Simulation summary

We ran r2SCANh on Rh2O3(II)-type In$_{2}$O$_{3}$ and found that its calculated band gap is 2.44 eV. Measurements on In2O3 (cubic, Ia-3) find a band gap of 2.8 eV (direct).